Computed values

Formula	Symmetry	Functional	Result
Hf3MnN	Cmcm	r2SCAN	crystallographic density Dx 12.21 g cm⁻³; energy relative to competing phases 37 meV/atom; atomisation energy per atom 6.27 eV per atom; electronic DOS g(EF) 0.66 per eV per atom
TlAlSiO4	P21/c	r2SCAN+rVV10	crystallographic density Dx 5.23 g cm⁻³; energy relative to competing phases -29 meV/atom; atomisation energy per atom 5.92 eV per atom